{"compound": "FeCoB2", "space_group": "Pmn21", "system": "+1% biaxial strain in the (001) plane", "method": "PBEsol", "DOS near E_F (about ±0.2 eV) [states/eV per atom]": 0.627, "degree of spin polarisation around E_F [%]": -67.74, "max. atomic spin moment m_s [μB]": 1.159, "E_strain [meV per atom]": 2.148, "average in-plane stress (tensile positive) [GPa]": 5.075}
{"compound": "Hg2AsI", "space_group": "P3m1", "method": "TPSS", "DOS near E_F (about ±0.2 eV) [states/eV per atom]": 0.291, "Fermi velocity averaged over the Fermi surface [10⁵ m/s]": 6.764}
{"compound": "Co4Al3Si", "space_group": "No. 146", "system": "+0.8% (0001) biaxial strain", "method": "LDA", "DOS near E_F (about ±0.2 eV) [states/eV per atom]": 0.862, "degree of spin polarisation around E_F [%]": -12.94, "max. atomic spin moment m_s [μB]": 0.464}
{"compound": "CeAuSn", "space_group": "P63mc", "method": "MS2", "DOS near E_F (about ±0.2 eV) [states/eV per atom]": 1.950, "degree of spin polarisation around E_F [%]": 95.30, "max. atomic spin moment m_s [μB]": 0.773}
{"compound": "HfScAuGa", "space_group": "No. 216", "method": "LDA", "DOS near E_F (about ±0.2 eV) [states/eV per atom]": 1.265, "Fermi velocity averaged over the Fermi surface [10⁵ m/s]": 2.027}
{"compound": "NaSb", "space_group": "P4/mmm", "method": "LDA+SOC", "remark": "doubtful", "DOS near E_F (about ±0.2 eV) [states/eV per atom]": 0.305}
{"compound": "Au2Cu2InAg", "space_group": "I4mm", "method": "PBE", "DOS near E_F (about ±0.2 eV) [states/eV per atom]": 0.341}
{"compound": "GdScSi4", "space_group": "No. 119", "method": "r2SCAN", "DOS near E_F (about ±0.2 eV) [states/eV per atom]": 0.339, "degree of spin polarisation around E_F [%]": 2.61, "max. atomic spin moment m_s [μB]": 6.796}
{"compound": "HfTiSi2", "space_group": "No. 11", "method": "LDA", "DOS near E_F (about ±0.2 eV) [states/eV per atom]": 0.284}
{"compound": "SnGe", "space_group": "No. 25", "system": "uniaxial strain ε = -3% along [010]", "method": "PBE", "DOS near E_F (about ±0.2 eV) [states/eV per atom]": 0.099, "E_strain [meV per atom]": 6.656, "applied uniaxial stress (σ > 0 for tension) [GPa]": -2.292}
{"compound": "Ga2AsSb", "space_group": "P3m1", "system": "on the lattice of In2AsSb", "method": "PBE", "remark": "doubtful", "DOS near E_F (about ±0.2 eV) [states/eV per atom]": 0.071}
{"compound": "RuNiAl2", "space_group": "P4/mmm", "method": "r2SCAN", "DOS near E_F (about ±0.2 eV) [states/eV per atom]": 0.331, "Fermi velocity averaged over the Fermi surface [10⁵ m/s]": 5.520}